crystal  case  functional  remark  result
Sb in place of one Si atom 2.8 Å below the Si/Ti-terminated C54-TiSi2(131) surface  axes a < b < c  rev-vdW-DF2  -  height of Sb above the clean surface's top atoms -2.77 Å; displacement of Sb from the lattice site 0.05 Å; distance from Sb to the nearest Ti 2.64 Å; distance from Sb to the nearest Si 2.65 Å; Bader charge of Sb -0.49 e; largest displacement of a host atom 0.32 Å
substitutional Sb at the Si site 5.4 Å below the Sc-terminated ScSi(010) surface  cell axes ordered c < a < b  rev-vdW-DF2  run without spin, though it may be magnetic  height of Sb above the clean surface's top atoms -5.21 Å; displacement of Sb from the lattice site 0.18 Å; distance from Sb to the nearest Si 2.67 Å; distance from Sb to the nearest Sc 2.79 Å; Bader charge of Sb -1.24 e; largest displacement of a host atom 0.21 Å